Simulation summary

* rhombohedral LaAlO3 [R-3c], interstitial Co, in the lowest form on its migration path: DFT (PBEsol) (remark: rough, as the host's stress is far from linear; a rival form or path lies close; depends on the cell's size; not checked against measurements) defect relaxation volume for q = 0 12.2 Å3